Compound & Symmetry & Case & Theory & Remark & Result \\
\hline
TiVC2 & R-3m & - & LDA & - & magnetization M 0.00 μB/atom \\
Ni₇PdSi₈ & #2 & S interstitial defect & r2SCAN & sensitive to the k-mesh, with the framework broken & E_bind (single S interstitial) -2.72 eV \\